compound	case	theory	remark	quadrupole coupling C_Q of ¹¹⁵In [MHz]	field-gradient asymmetry η
amorphous InGaZnO4 of low density (4.75 g/cm³)	In atom (bonded to 4 O; to 5 O without the defect; 3.42 Å from the defect) at an O vacancy holding one H (charge +1; as H on metal; the missing O was bonded to 2 In and 1 Ga; nearest metals Ga at 1.7 Å, In at 2.1 Å, Zn at 3.3 Å, In at 3.4 Å and In at 3.6 Å)	DFT-r2SCAN	such values missed their lab check, which had only other elements; a learned potential made the glass; includes a lasting rearrangement of the glass	234	0.34